At the r2SCAN+rVV10 with HSE06 band edges level, C2/m NbAs2(20-1) on Fm-3m MgO(100) (remark: this method failed a lab check: a barrier's change between two metals on one substrate) shows an n-type Schottky barrier height of 4.95 eV and a p-type Schottky barrier height of 1.74 eV.
According to r2SCAN+rVV10 with HSE06 band edges, 1L ZrS<sub>3</sub> on a TaN (100) electrode (remark: the sheet didn't stay whole; this method failed a lab check: a barrier's change between two contacts, against spectra) has an n-type Schottky barrier height of 0.082 eV and a p-type Schottky barrier height of 1.942 eV.
At the r2SCAN with HSE06 band edges level, a film of PtGe<sub>2</sub> on H-terminated diamond (100) (remark: this method failed its lab check) shows an n-type Schottky barrier height of 4.95 eV and a p-type Schottky barrier height of 0.35 eV.
At the r2SCAN+rVV10 with HSE06 band edges level, Ag<sub>2</sub>ZnSnS<sub>4</sub> (001) with a ZrGe<sub>2</sub> (010) overlayer (remark: this method failed a lab check: a barrier's change between two metals on one substrate) shows an n-type Schottky barrier height of 0.04 eV and a p-type Schottky barrier height of 1.29 eV.
At the r2SCAN+rVV10 with HSE06 band edges level, SrZrN<sub>2</sub> (10-14) with a ScPt (110) overlayer (remark: this method failed a lab check: a barrier's change between two metals on one substrate) shows an n-type Schottky barrier height of -0.27 eV and a p-type Schottky barrier height of 1.42 eV.
According to r2SCAN with HSE06 band edges, a film of WB<sub>2</sub> on 4H-SiC (0001) (remark: this method failed its lab check) has an n-type Schottky barrier height of 1.21 eV and a p-type Schottky barrier height of 1.93 eV.
At the r2SCAN with HSE06 band edges level, a film of YCu<sub>2</sub> on diamond (100) (remark: this method failed its lab check) shows an n-type Schottky barrier height of 4.31 eV and a p-type Schottky barrier height of 0.99 eV.
According to r2SCAN with HSE06 band edges, a film of ErSi on Si (110), with interfacial Sb (remark: this method failed its lab check; 4f levels left out) has an n-type Schottky barrier height of 0.46 eV and a p-type Schottky barrier height of 0.66 eV.